Calculated properties

r2SCAN meta-GGA gives Y5Al3C4 (space group P4/mbm) a density of states within about 0.4 eV of the Fermi level of 0.271 states/eV per atom.

DFT-LDA predicts that Sr18Al17SnSi36 (space group R3m) has a density of states within about 0.4 eV of the Fermi level of 0.221 states/eV per atom.

r2SCAN meta-GGA predicts that V2Mo2Al3 (space group R-3m) has a density of states within about 0.4 eV of the Fermi level of 0.587 states/eV per atom.

r2SCAN meta-GGA gives Au8Cu7Mo (space group Fmmm) (close pair) a density of states within about 0.4 eV of the Fermi level of 0.368 states/eV per atom.

DFT-LDA predicts that a neutral Sb_i center in Sc5Sb4Se (space group Immm) (30-atom cell) has a density of states within about 0.4 eV of the Fermi level of 0.327 states/eV per atom.

HISS gives a neutral Vac_B center in Fe2PdAl2B2 (space group Cmmm) (35-atom cell) a density of states within about 0.4 eV of the Fermi level of 0.182 states/eV per atom, a spin polarisation near the Fermi level of 7.31 % and a largest spin moment on one atom of 2.124 μB.

HSE06 hybrid DFT predicts that a neutral Ta_W center in TaNbWMo (space group Cmm2) (36-atom cell) (remark: doubtful) has a density of states within about 0.4 eV of the Fermi level of 0.606 states/eV per atom.

DFT (PBEsol) gives a Ta_W center in VWCr2 (space group P4/mmm) (1 in 8) a density of states within about 0.4 eV of the Fermi level of 0.637 states/eV per atom.

HSE12s gives Y3Pd2 (space group P4/mbm) a density of states within about 0.4 eV of the Fermi level of 0.823 states/eV per atom.

HISS predicts that a neutral Vac_Zn center (site 1 of 3) in Ca6Zn5Ga (space group Cmmm) (36-atom cell) has a density of states within about 0.4 eV of the Fermi level of 0.491 states/eV per atom.

DFT (PBEsol) gives a Pt_Co center in PuCo2Si2 (space group Fmmm) (1 in 12) a density of states within about 0.4 eV of the Fermi level of 1.688 states/eV per atom, a net spin moment of the cell of 0.000 μB and a largest spin moment on one atom of 4.655 μB.

HSE06 hybrid DFT predicts that a Lu_Mn center in CrB-type manganese monoboride (25% Lu) has a density of states within about 0.4 eV of the Fermi level of 0.268 states/eV per atom, a spin polarisation near the Fermi level of -18.18 %, a net spin moment of the cell of 11.46 μB and a largest spin moment on one atom of 4.044 μB.

DFT (PBEsol) predicts that a neutral Vac_Ru center (next to 8 Al) in TiRu3Al2 (space group P4/mmm) (24-atom cell) (remark: doubtful) has a density of states within about 0.4 eV of the Fermi level of 0.598 states/eV per atom.

r2SCAN meta-GGA predicts that a Cu_Ni center (site 2 of 4) in Pt3PdNi4 (space group P4mm) (25% Cu) has a density of states within about 0.4 eV of the Fermi level of 0.923 states/eV per atom, a spin polarisation near the Fermi level of -49.53 %, a net spin moment of the cell of 3.637 μB and a largest spin moment on one atom of 1.010 μB.

DFT (PBEsol) gives a Pd_Rh center in HfZrMoRh (space group P4mm) (1 in 8) a density of states within about 0.4 eV of the Fermi level of 0.767 states/eV per atom.

r2SCAN meta-GGA predicts that a neutral Ti-on-Sn antisite in MgTi2Sn (space group P4/mmm) (32-atom cell) has a density of states within about 0.4 eV of the Fermi level of 0.992 states/eV per atom.

r²SCAN+SOC gives a neutral Cu_Ru center in RuCu2O5 (space group C2/m) (32-atom cell) a density of states within about 0.4 eV of the Fermi level of 0.552 states/eV per atom.

r²SCAN+D3(BJ) gives W7Mo5 (space group Cmmm) a density of states within about 0.4 eV of the Fermi level of 0.510 states/eV per atom.

HSE06 hybrid DFT gives a Mn_Co center in HfCo2Al5 (space group I4/mmm) (1 in 8) (remark: doubtful: the cell isn't fully relaxed) a density of states within about 0.4 eV of the Fermi level of 0.221 states/eV per atom, a spin polarisation near the Fermi level of -8.18 %, a net spin moment of the cell of 10.9 μB and a largest spin moment on one atom of 3.860 μB.

DFT-LDA predicts that a neutral S-on-Se antisite (site 1 of 5) in Ta2Mo2S3Se5 (space group P3m1) (48-atom cell) has a density of states within about 0.4 eV of the Fermi level of 0.374 states/eV per atom.

v2-sregTM predicts that vanadium at the Ti position (site 2 of 2) in Ti3In2Se6 (space group C2/m) (1 in 9) has a density of states within about 0.4 eV of the Fermi level of 0.519 states/eV per atom, a spin polarisation near the Fermi level of -0.35 %, a net spin moment of the cell of 2.124 μB and a largest spin moment on one atom of 1.897 μB.

HSEsol gives a S_Te center (site 1 of 4) in NbWMo2Te8 (space group P-6m2) (1 in 32) (remark: doubtful: the cells may differ in a second way, such as a distortion that only some of them made, so their differences needn't come from the stated change) a density of states within about 0.4 eV of the Fermi level of 0.247 states/eV per atom.

DFT-LDA gives AgCu2 (space group Fd-3m) a density of states within about 0.4 eV of the Fermi level of 0.292 states/eV per atom.

HSE06 hybrid DFT gives an As_Fe center in iron distannide (space group Fmmm) (1 in 12) a density of states within about 0.4 eV of the Fermi level of 0.387 states/eV per atom, a spin polarisation near the Fermi level of 1.25 %, a net spin moment of the cell of 2.55 μB and a largest spin moment on one atom of 3.174 μB.

HSEsol predicts that a neutral Vac_Al center (next to 2 Ag, 8 Al and 2 Cu) in TiAgCuAl9 (space group P4mm) (24-atom cell) has a density of states within about 0.4 eV of the Fermi level of 0.331 states/eV per atom.

OFR2 predicts that a Pt_Au center (6-fold site) in Ni2AuIn2 (space group P3m1) (1 in 6) has a density of states within about 0.4 eV of the Fermi level of 0.592 states/eV per atom.

rev-vdW-DF2 gives a neutral Vac_Ba center in Ba3Bi4O12 (space group Im-3) (38-atom cell) a density of states within about 0.4 eV of the Fermi level of 0.154 states/eV per atom.

HISS gives Co2ZrSi2 (space group I4/mmm) a density of states within about 0.4 eV of the Fermi level of 0.268 states/eV per atom.

r2SCAN meta-GGA gives WPd12Sn3 (space group P4/mmm) a density of states within about 0.4 eV of the Fermi level of 0.499 states/eV per atom.

DFT-LDA predicts that CaNiIn4 (space group Cmcm) has a density of states within about 0.4 eV of the Fermi level of 0.405 states/eV per atom.

r2SCAN meta-GGA gives a Ga_B center in LaNi4B (space group P6/mmm) (1 in 6) a density of states within about 0.4 eV of the Fermi level of 0.580 states/eV per atom.

DFT (PBEsol) gives BaZnSi (space group P63/mmc) a density of states within about 0.4 eV of the Fermi level of 0.437 states/eV per atom.